Simulation summary

With DFT (PBEsol), we obtain for HgZnTe2 in Pm a closest interatomic contact involving mercury of 2.730 Å.